Formula & Symmetry & Theory & Result \\
\hline
AuAsP$_2$O$_7$ & C2, #5 & DFT (PBEsol) & harmonic average of the effective mass of holes over crystal directions 1.977 m₀ \\
InVP2I2 & Pm & GW (G0W0@PBEsol) & calculated E$_{gap}$ 0.35 eV \\